Simulation summary

Mg12CdAgIn2 (I4/mmm, #139); r2SCAN (remark: doubtful: it includes the strain energy of another functional's geometry); energy of mixing ΔE_mix (reference states: Mg6AgIn and Mg6CdIn, both in space group P4/mmm): 1.559 meV per atom